DFT-r2SCAN run on hafnium platinum antimonide HfPt5Sb (P4/mmm) finished: density of electronic states at ε_F = 0.43 per eV per atom
DFT-r2SCAN run on Nb2V3Ge (P63/mmc) finished: density of electronic states at ε_F = 0.95 per eV per atom
DFT-r2SCAN run on Y6NiGe2 (P-62m) finished: density of electronic states at ε_F = 0.77 per eV per atom
DFT-r2SCAN run on intermetallic La2AgIn7 (P4mm) finished: density of electronic states at ε_F = 0.28 per eV per atom
DFT-r2SCAN run on intermetallic MgTiAg2 (Fm-3m) finished: density of electronic states at ε_F = 0.55 per eV per atom
DFT-r2SCAN run on intermetallic YbAuIn (P-62m) finished: density of electronic states at ε_F = 0.95 per eV per atom
DFT-r2SCAN run on intermetallic TaMn5Al4 (P4/mmm) finished: density of electronic states at ε_F = 0.39 per eV per atom
DFT-r2SCAN run on intermetallic Au5Zn6Ga (Cmmm) finished: density of electronic states at ε_F = 0.22 per eV per atom